First-principles data

TlBO2 (space group P41) by r2SCAN → density 6.35 g/cm^3, decomposition energy ΔEd (compound minus competing phases) -7 meV per atom, E_coh per atom 5.46 eV/atom
antifluorite beryllium carbide(111) surface by r2SCAN → ionization potential 3.5 eV
MgZnS2 (space group P-4m2), (100) surface by HSE06, as a correction to r2SCAN+rVV10 (remark: from the mean of two faces 0.7 eV apart) → HSE06 ionisation potential (IP) 6.98 eV, electron affinity χ calculated with HSE06 3.12 eV
Ca5InAl5 (space group P-6m2), (0001) surface by RPBE → adsorption energy of atomic nitrogen at the GGA-RPBE level -0.71 eV
Sc₆GeS₃ (space group P2₁/m, #11) by r2SCAN → magnetization M 0.0 μ_B/atom
Sc₅Ge₂ (space group C2/c, #15) by r2SCAN+rVV10 (remark: the magnetic order is undecided) → maximum atomic magnetic moment μ_max 0.29 μ_B, saturation magnetization 0.00 T, magnitude of the spin polarisation P at the Fermi energy 0.00 %, min(E_non-FM) − EFM -3 meV per magnetic atom
LiRh₂Si₂(100) surface (space group P4/mbm, #127) by r2SCAN → surface formation energy 1.4 J/m^2
PdHfTe₂ (space group Pmna, #53) by r2SCAN+rVV10 → average volume per atom 26 Å³/atom
Co8Rh15ZrS32 (space group Cm) by r2SCAN → formation energy -0.7 eV/atom
SrRh₃Zn₂ (space group P6/mmm, #191) by r2SCAN+rVV10 → density 8.50 g/cm^3, decomposition energy ΔEd (compound minus competing phases) 26 meV per atom, E_coh per atom 4.16 eV/atom, DOS(EF) 0.81 per eV per atom
RbZn₄As₃(001) surface (space group P4/mmm, #123) by the study of adsorption in HSE06 (starting from r2SCAN's structures) → CO adsorption energy (HSE06) -0.11 eV
ScCuSn(0001) surface (space group P6₃mc, #186) by r2SCAN → surface formation energy 1.6 J/m^2
Y₂Zr₂N₃ (space group R3̄m, #166) by r2SCAN → weighted surface energy of the Wulff shape 1.228 J/m^2, area fraction of the dominant facet family in the Wulff shape 57 %, flatness of the minimum-surface-energy crystal shape 1, elongation of the equilibrium crystal habit 1.06, equilibrium crystal shape (ECS) sphericity Ψ 0.85, formation energy of a 5 nm nanoparticle -1.444 eV/atom
Sr₂MnSn₂O₈ (space group C2/m, #12) by HSE06 → theoretical bandgap 4.3 eV
HfTi2C3 (space group Immm) by r2SCAN → theoretical bandgap 0.0 eV
Tl₂MgF₈ (space group C2/m, #12) by r2SCAN+rVV10 → elongation of the equilibrium crystal habit 1.209, flatness of the minimum-surface-energy crystal shape 1.32, area fraction of the dominant facet family in the Wulff shape 57 %, weighted surface energy of the Wulff shape 0.56 J/m^2, formation energy of a 5 nm nanoparticle -2.467 eV/atom
Sc4Pt3Cu (space group Pm), (012) surface by r2SCAN → DFT-r2SCAN adsorption energy of atomic hydrogen -0.82 eV, r²SCAN adsorption energy of CO -1.914 eV, ΔE(H*) − ΔE(CO*) computed with r2SCAN 1.09 eV
YAuO₂(101̄0) surface (space group P6₃/mmc, #194) by r2SCAN → surface formation energy 0.8 J/m^2
BiScSe₃ (space group P2₁/m, #11) by r2SCANh → formation energy -1.2 eV/atom
HgTl2Te (space group R-3m) by r2SCAN+rVV10 → magnetization M 0.0 μ_B/atom
KTeS₃ (space group P1̄, #2) by HSE06 → theoretical bandgap 2.2 eV
ScTi₂O₅(101̄) surface (space group C2/c, #15) by r2SCAN → DFT-r2SCAN adsorption energy of atomic fluorine -2.822 eV
Ag₈Cd₁₅Al₈SnS₃₂ (space group I4̄, #82) by HSEsol → formation energy -0.8 eV/atom
Ca₅Pb₂SbBr₁₆ (space group P1, #1) by HSEsol → formation energy -1.7 eV/atom